With DFT-r2SCAN, we obtain for Ta_In in damiaoite (PtIn₂) (site fraction 1/16) a unit-cell edge length a of 6.397 Å, an average bond length at the dopant site (4 nearest neighbors) of 2.604 Å and a volume change per atom of -0.306 %.